Compound & System & Theory & Remark & Result \\
\hline
reaction Rh(cod)(Cp)* → Rh(cyclo[CCHCHCHCH])(cod)* + H* on Rh(211) & cod: 1,5-cyclooctadiene & harmonic transition-state theory on rev-vdW-DF2 & this method missed its lab check on barriers & log₁₀ of the forward rate constant kf (s⁻¹) at 200 °C 9.7; log₁₀ of the forward rate constant kf (s⁻¹) at 300 °C 10.4; log₁₀ of the forward rate constant kf (s⁻¹) at 400 °C 10.8; log10 of the reverse reaction rate per site in s⁻¹ at unit coverages and 300 °C -0.6; log10 of the reactive sticking coefficient at 300 °C 0.0 \\
fragmentation of surface-bound Ti(N(CH3)2) into adsorbed atomic titanium and adsorbed N(CH3)2 on the aluminum-terminated Al3Ti(110) facet & - & harmonic transition-state theory on RPBE//rev-vdW-DF2 & the program warned about an electronic state & log₁₀ of the forward rate constant kf (s⁻¹) at 200 °C 3.7; log₁₀ of the forward rate constant kf (s⁻¹) at 300 °C 5.2; log₁₀ of the forward rate constant kf (s⁻¹) at 400 °C 6.4; log10 of the reverse reaction rate per site in s⁻¹ at unit coverages and 300 °C 9.3 \\